Q: What does HSE06-D3//r2SCAN+rVV10 give for hexafluorobutadiene adsorbed on GaN(0001), with NH2 on three in four of the top Ga atoms and NH3 on the rest (coverage 0.95 per nm², reacted: split into C4H2NF5 (with NH2 from the surface, unbound) and F (on Ga), 1 C-F bond opened) (remark: not checked against measurements; the slab has an unscreened polarization field; other products may be lower)?
A: The reactive adsorption energy E<sub>ads</sub> vs. gas-phase adsorbate (more negative = stronger binding) is -2.19 eV.